First-principles data

| Compound | Space group | Case | Theory | Result |
|---|---|---|---|---|
| Ag$_2$Ta$_4$O$_{11}$ | R-3c | hydrogen interstitial defect ($\mathrm{H_{i}}$) | r2SCAN with HSE06 band edges | E(−/+) - E$_{VBM}$ 3.26 eV; E$_{CBM}$ - E(−/+) 0.87 eV |
| platinum(II) sulfide (PtS) | P4$_2$/m | phosphorus replacing sulfur ($\mathrm{P_{S}}$), in the growth that favours it most | r2SCAN with HSE06 band edges | formation energy ΔE$_f$ with the Fermi level at the center of the bandgap 0.75 eV |
| CrV$_2$S$_4$ | C2/m | (110) slab, terminated by S over V | DFT (r2SCAN) | directionally averaged tensile surface stress 0.9 N/m |
| Sn(SCN)F | Pnma | (010) slab, terminated by a half-occupied layer of Sn(SCN)F over Sn(SCN)F, from the bulk band edges | r2SCAN+rVV10 | ionization potential (IP) 5.7 eV |